| Formula | Symmetry | Theory | Remark | ρ₀λ product along a (constant mean free path approximation) [×10⁻¹⁶ Ω m²] | Resistivity–mean free path product for transport along c, constant-λ approximation [×10⁻¹⁶ Ω m²] | Direction-averaged ρ₀λ product (constant mean free path approximation) [×10⁻¹⁶ Ω m²] |
|---|---|---|---|---|---|---|
| LiB (lithium monoboride) | P63/mmc | r2SCAN + spin-orbit coupling | not checked against measurements; the lattice has imaginary phonons at 295 K in one or more functionals | 61.9 | 7.23 | 17.6 |